Computed values

Formula & Symmetry & System & Functional & Result \\
\hline
Zn$_5$Ge$_3$O$_8$ & Cm & under 1 GPa pressure & LDA & volume 11 Å³ per atom \\
Zn$_5$S$_3$Te$_2$ & C2 & +1% uniaxial deformation along [010] & PBEsol & hole mass (harmonic mean over directions) 0.299 m_e; energy relative to the unstrained cell 0.360 meV/atom; uniaxial stress, positive in tension 0.522 GPa \\